Calculated properties

| Crystal | Symmetry | Functional | Formation energy from the elements [eV/atom] |
|---|---|---|---|
| Sc2SiC | C2/c | r2SCAN meta-GGA | -0.65 |
| V6C3N | R3 | r2SCAN meta-GGA | -0.72 |